Hf2GaC (P63/mmc), (10-11) surface, ending in half a plane of C over Ga by DFT-r2SCAN -> out-of-plane displacement of outer carbon atoms (positive away from the slab centre) -0.34 Å
alpha-WO3(001) surface (P4/nmm), top layer a half-occupied layer of O, then W, from the bulk band edges by DFT-r2SCAN -> E_vac − E_CBM 6.92 eV [measured: WO3 (P21/c): electron affinity 6.4 eV]